Computed values

| Compound | Symmetry | Functional | Effective mass of electrons [m₀] |
|---|---|---|---|
| ordered ZnS$_{0.25}$Se$_{0.25}$Te$_{0.5}$ | R3m | HLE16 | 0.22 |
| MgPb$_{4}$S$_{3}$Se$_{2}$ | I4mm | TASK | 0.43 |
| Mg2Cd2ZnTe5 | R3m | DFT-LDA | 0.09 |
| ordered Ga$_{0.5}$Al$_{0.5}$P$_{0.5}$Sb$_{0.5}$ | Pmc2$_{1}$ | MS2 | 0.19 |
| LuY$_{2}$AlO$_{6}$ | P3m1 | r²SCAN | 0.52 |
| InSc$_{6}$YN$_{8}$ | Cmmm | r²SCAN | 0.31 |
| ordered Rb$_{0.5}$Na$_{0.5}$Mg$_{0.25}$Zn$_{0.75}$P | Fmm2 | r2SCAN+D4 | 0.17 |
| ordered PbBrI$_{0.25}$Cl$_{0.75}$ | Cm | rVV10 | 0.64 |
| Al3GaS4Se2 | Cm | vdW-DF3-opt1 | 0.42 |
| Al3AsSb2 | I-4m2 | r²SCAN | 0.18 |
| ordered Ga$_{0.5}$Al$_{1.5}$BP$_{3}$ | P3m1 | GGA-PBEsol | 0.41 |
| Ag$_{2}$CaSiS$_{4}$ | I222 | GGA-PBEsol | 0.27 |
| NbCuAg$_{2}$Te$_{4}$ | P-42m | GGA-PBEsol | 0.96 |
| TiSHI | R3m | r²SCAN | 1.25 |
| FeCaOS | Cmc2$_{1}$ | r²SCAN | 1.09 |
| ordered ZnSnP$_{0.5}$As$_{1.5}$ | C2 | r2SCAN+D3(BJ) | 0.05 |